Compound	Symmetry	Case	Functional	Remark	Energy relative to the FM-initialized state [meV per Mn atom]
MgMn$_{4}$Se$_{2}$Te$_{3}$	I-4m2	no spin	TM	doubtful: it includes the strain energy of another functional's geometry	1402
Y$_{3}$MnAl$_{3}$SiGe	P-6	spins alternating (10-10) planes	DFT-HSE06	doubtful: it includes the strain energy of another functional's geometry	-3.76
Mn$_{2}$Ag$_{2}$AsS$_{6}$	C2/m	no spin	DFT (LDA)	doubtful: it includes the strain energy of another functional's geometry	100.8
Ca$_{3}$Mn$_{2}$N$_{4}$	C2/m	spins alternating (010) planes	DFT-r2SCAN	doubtful: it includes the strain energy of another functional's geometry	-234.7
MnO4	P2/m	spins alternating (100) planes	DFT (LDA)	doubtful: it includes the strain energy of another functional's geometry	-82.32
LiGaMn$_{2}$O$_{6}$	R3	no spin	DFT-r2SCAN	-	1935
Mn$_{3}$Se$_{4}$	P6$_{3}$/m	spins alternating (0001) planes	SCAN	doubtful: it includes the strain energy of another functional's geometry	-24.35
Ba$_{3}$Mn$_{2}$S$_{6}$	I4/mmm	no spin	DFT-r2SCAN	doubtful: it includes the strain energy of another functional's geometry	2378